Formula & Space group & Theory & Result \\
\hline
LaZn$_2$PN$_4$ & I-42m, tetragonal & HSE06 & computed direct band gap 3.75 eV \\
Lu2Ge2O7 & C2/m & HSE06 & computed direct band gap 5.75 eV \\
Tl5SrTiVS8 & P21212 & HSE06 & computed direct band gap 2.60 eV; computed electronic band gap E$_g$ with SOC included 2.46 eV \\
La3ScAl2O9 & P-3c1 & HSE06 & computed direct band gap 5.82 eV; computed electronic band gap E$_g$ with SOC included 5.79 eV \\
Be2CoTe3 & Imm2 & HSE06 & computed direct band gap 2.28 eV \\
lead ferrotantalate & R3, rhombohedral & r²SCAN+U & computed direct band gap 2.45 eV \\
HfTiTa$_4$O$_8$N$_4$ & P2$_1$, monoclinic & HSE06 & computed direct band gap 3.31 eV; computed electronic band gap E$_g$ with SOC included 3.21 eV; mass density 9.88 g/cm³; E$_{hull}$ (compound itself excluded from the hull) 23 meV per atom \\
CaSiAs$_2$ & Pna2$_1$, orthorhombic & HSE06 & computed direct band gap 2.10 eV; computed electronic band gap E$_g$ with SOC included 1.92 eV \\